Calculations on Ga4N2PAs (P3m1) (P3m1 order with 10% unlike pairs) with optB88-vdW (remark: doubtful: it includes the strain energy of another functional's geometry) yield a total energy minus that of the P3m1 configuration in which 40% of pairs are unlike of -19.31 meV/atom.

With PET-OMat-S (machine-learned potential), we obtain for NbMoSi2C4 (P3m1) (P3m1-type order, 20% pairs of dissimilar atoms) a total energy minus that of the P3m1 configuration in which 40% of pairs are unlike of -92.55 meV/atom.

Calculations on Ta2TiSiC4 (P3m1) (P3m1 order with 20% unlike pairs) with MACE-MPA-0 (machine-learned potential) yield a total energy minus that of the P3m1 configuration in which 40% of pairs are unlike of 20.11 meV/atom.

Calculations on ZrMoSi2C4 (P3m1) (P3m1-type order, 10% pairs of dissimilar atoms) with GGA-PBEsol yield a total energy minus that of the P3m1 configuration in which 40% of pairs are unlike of -100.5 meV/atom.